We ran detailed balance with unit sticking on rev-vdW-DF2 on SiHCl$_3$ on Mo(110) (remark: this method missed its lab check on binding energies; some starts fell apart, so it may be short-lived) and found that its log10 of the desorption rate constant in s⁻¹ (200 °C) is 10.2, its log10 of the desorption rate constant in s⁻¹ (300 °C) is 11.2 and its log10 of the desorption rate constant in s⁻¹ (400 °C) is 11.8.
We ran detailed balance with unit sticking on rev-vdW-DF2 on zinc adatom on the (0001) surface of ruthenium (remark: this method missed its lab check on binding energies) and found that its log10 of the desorption rate constant in s⁻¹ (200 °C) is -3.3, its log10 of the desorption rate constant in s⁻¹ (300 °C) is -0.3 and its log10 of the desorption rate constant in s⁻¹ (400 °C) is 1.8.
When HCl/MoSi$_2$(10$\bar{1}$1) (hexagonal phase, Si termination) is calculated with detailed balance with unit sticking on r2SCAN+rVV10//rev-vdW-DF2 (remark: the same calculation in rev-vdW-DF2 missed its lab check on binding energies; some starts fell apart, so it may be short-lived), the log10 of the desorption rate constant in s⁻¹ (200 °C) is 11.5, the log10 of the desorption rate constant in s⁻¹ (300 °C) is 11.8 and the log10 of the desorption rate constant in s⁻¹ (400 °C) is 12.1.